formula, symmetry, system, theory, remark, isotropic component of the ⁹¹Zr hyperfine tensor [MHz]
monoclinic zirconium oxide, -, "Cl–Al complex (Cl(O)–Al(Zr)), charge +1, spin 1/2, on the O site with 3 Zr at a mean 2.09 Å, about C1 symmetry, nucleus: Zr with 7 O at 2.01 to 2.41 Å, 2.17 Å from the atom with the most spin", PBEsol on HSE06 geometries, this charge is never the stable one; the isotropic part is numerically unsure by about 3 MHz; the isotropic part lacks core polarization, 9.37
HfZrO4, Pc, "W on Hf's site next to a vacancy of Zr, polar orthorhombic phase, Hf and Zr in alternate (001) planes, charge -3, spin 1/2, about C1 symmetry, nucleus: Zr with 7 O at 2.03 to 2.26 Å, 3.75 Å from the atom with the most spin", DD-PBE0 on HSE06 geometries, hardly checked against measurements for such a metal; the isotropic part is numerically unsure by about 3 MHz; the isotropic part lacks core polarization, -6.99
zirconium orthosilicate, "I4_1/amd, #141", "vacancy–Y complex (V(O)–Y(Zr)), charge 0, spin 1/2, about Cs symmetry, nucleus: Zr with 7 O at 2.08 to 2.25 Å, 3.14 Å from the atom with the most spin", DFT-HSE06, this charge is never the stable one; the isotropic part is numerically unsure by about 3 MHz; the isotropic part lacks core polarization, 4.58